Simulation summary

Within r2SCAN meta-GGA, Cs2ClBr [P4/mmm] (+3% biaxial (001) strain at constant perpendicular cell length) is found to have a hole effective mass mh* harmonically averaged over directions of 1.261 m₀, an E(ε) − E(0) of 7.481 meV per atom and an avg. in-plane stress (+ = tension) of 1.107 GPa.

Within DFT-LDA, Mo2Se3Te [Imm2] (-1.5% (010) biaxial strain) (remark: doubtful) is found to have an average electron effective mass of 0.52 m₀.

MgHg2S3 [P3m1] was studied in r2SCAN meta-GGA, where its mean atomic volume equals 25 Å3/atom.

Within DFT (PBE), SnSi4C5 [I-4m2] (+1.5% (100) biaxial strain) is found to have a lattice parameter c of 23.04 angstrom, a ρ of 4.087 g/cm3, a ⟨dNN⟩ of 1.945 angstrom, a shortest Sn–X distance (X in the first shell) of 2.150 angstrom, a longest Sn–neighbour distance in the first coordination sphere of 2.158 angstrom and an out-of-plane strain ε⊥ for the (100) orientation of -0.444 %.

B2NP [R3m] (+1.6% (11-20) biaxial strain) was studied in DFT-LDA, where its E(ε) − E(0) equals 7.804 meV per atom and its avg. in-plane stress (+ = tension) equals 8.836 GPa.

anti-Ruddlesden-Popper Sr4Sb2O [I4/mmm] was studied in DFT (PBE), where its enthalpy of formation equals -1.6 eV per atom.

Li2In2SSe3 [C2] was studied in DFT-LDA, where its average electron effective mass equals 0.21 m₀.

SnSiO4 [Cmmm] (+2.4% biaxial (001) strain at constant perpendicular cell length) was studied in rigid-ion Morse (force field) (remark: without LO-TO splitting), where its highest optical phonon frequency at Γ equals 871 cm^-1.

Within MACE-MPA-0 (machine-learned potential), CaPbTi2O6 [I-42m] is found to have a lowest q = 0 optical phonon frequency ν_opt (minus sign if imaginary) of -132.8 cm^-1.

Within DFT (PBEsol), K3TaNb2O9 [P4mm] ([110] axis strained uniaxially by +3%) is found to have a lattice parameter a of 4.018 angstrom, a lattice parameter c of 11.99 angstrom, a ρ of 5.392 g/cm3, a ⟨dNN⟩ of 2.125 angstrom, a shortest Nb–X distance (X in the first shell) of 1.907 angstrom and a longest Nb–neighbour distance in the first coordination sphere of 2.087 angstrom.

Rb2SiBrI5 [I4mm] was studied in MACE-MPA-0 (machine-learned potential), where its lowest q = 0 optical phonon frequency ν_opt (minus sign if imaginary) equals -28.74 cm^-1.

Within DFT (PBE), HgCdTe2 [P-4m2] is found to have a computed band gap Eg of 0.0 eV.

Co2OS [P-6m2] was studied in BLYP, where its average electron speed at the Fermi level equals 1.780 10⁵ m/s.

Within rev-vdW-DF2, MnI2 [P-3m1] (at 4 GPa) (remark: not the ground state; without LO-TO splitting) is found to have a highest optical phonon frequency at Γ of 194 cm^-1.

Sn2Ge5Si [P3m1] was studied in DFT (PBEsol), where its computed band gap Eg equals 0.0 eV.

Within DFT (PBEsol), antiperovskite Cr3GaN is found to have a N(E) within ~0.2 eV of EF of 0.997 states/eV per atom, a Hill-averaged shear modulus GH of 124.6 GPa, a polycrystalline Young's modulus (Hill) of 322.7 GPa, an elastic stiffness coefficient c11 of 518.8 GPa, an elastic stiffness coefficient c12 of 133.2 GPa and an elastic stiffness coefficient c44 of 92.38 GPa.

In3GaTe4 [I422] (at 1.5 GPa) was studied in DFT (PBE), where its mean atomic volume equals 30 Å3/atom.

Within optB86b-vdW, Zn3B2Ge3C2 [P-6m2] (remark: doubtful) is found to have a N(E) within ~0.2 eV of EF of 0.199 states/eV per atom.

alpha-stannous pyrophosphate [P21/c] was studied in MACE-MPA-0 (machine-learned potential), where its enthalpy of formation equals -2.1 eV per atom.

Within HSE06@PBE, SnWO5 [I4mm] (under 20 GPa) is found to have a computed smallest valence-to-conduction band gap at the same k-point of 1.685 eV.

Within HSE06 hybrid DFT, SnNiPF [P4/mmm] (under 4 GPa) is found to have a computed band gap Eg of 0.0 eV.

Cu2CdWO4 [I4mm] (under 16 GPa) was studied in DFT (PBEsol), where its mean atomic volume equals 11 Å3/atom.

Within MACE-MPA-0 (machine-learned potential), Hf2Si3C5 [R3m] (remark: without LO-TO splitting) is found to have a highest optical phonon frequency at Γ of 915 cm^-1.

PbAl2TiO6 [P4/mmm] was studied in LDA+U, where its computed smallest valence-to-conduction band gap at the same k-point equals 1.116 eV.